Sr2LuInTe4 in P2/m, monoclinic by DFT-HSE06 -> calculated smallest direct gap 1.021 eV
VSn2PtS8 in P2/m, monoclinic by r2SCAN+rVV10 -> volume 20.7 Å³/atom
Rh3Ni3Ru2Al8 in P4mm by DFT-r2SCAN -> volume 12.7 Å³/atom
MgHgPt3Si in R3m, rhombohedral by DFT-PBEsol -> calculated band gap 0.00 eV
C10H34N4Na2O22P4 in P-1, triclinic by DFT-PBEsol (remark: doubtful: it includes the strain energy of another functional's geometry) -> formation energy -0.98 eV/atom
VSn2 in P6_422, hexagonal, using the NbSn2 cell parameters by vdW-DF2 -> net magnetic moment 0.16 μB/atom
Bi2Si2O7 in C2/m, monoclinic, under biaxial strain of +1% in the (001) plane by DFT-HSE06 -> calculated smallest direct gap 3.462 eV, hole mass (harmonic mean over directions) 0.867 m_e, energy relative to the unstrained cell 1.379 meV/atom, mean in-plane stress, positive in tension 1.664 GPa
HgMg3S4 in R3m by WC -> calculated smallest direct gap 1.167 eV
Hf2PdZn in Fm-3m, cubic by DFT-PBEsol -> density of states within about 0.2 eV of the Fermi level 1.235 states/eV per atom, mean Fermi velocity 3.093 10⁵ m/s
LiNi5 in R32, rhombohedral, nonmagnetic calculation by TM (remark: doubtful: it includes the strain energy of another functional's geometry) -> energy relative to the ferromagnetic start 48.64 meV per Ni atom
Ti3Co5Al4 in Pmm2, orthorhombic by AM05 -> density of states within about 0.4 eV of the Fermi level 0.743 states/eV per atom, spin polarisation near the Fermi level -7.92 %, largest spin moment on one atom 0.456 μB
Mg4SeSTe2 in Ama2, orthorhombic by GW (G0W0@HSE06) -> calculated band gap 3.43 eV
CuCN in R3m, rhombohedral by DD-PBE0 -> calculated band gap 4.09 eV
Fe2ZnSi in P4/mmm, tetragonal, +4.5% [001] uniaxial strain, lateral dimensions fixed by DFT (LDA) -> density of states within about 0.2 eV of the Fermi level 0.993 states/eV per atom, mean Fermi velocity 2.639 10⁵ m/s, spin polarisation near the Fermi level -60.14 %, largest spin moment on one atom 0.713 μB, magnetocrystalline anisotropy (positive for an easy axis) 0.041 meV/atom, magnetocrystalline anisotropy per volume (positive for an easy axis) 0.568 MJ/m³
SrSc2ZrO6 in P4/mmm, tetragonal by DFT-r2SCAN -> hole mass (harmonic mean over directions) 0.993 m_e
PbZrS3 in Pm-3m, cubic by TPSS (remark: doubtful) -> hole mass (harmonic mean over directions) 0.772 m_e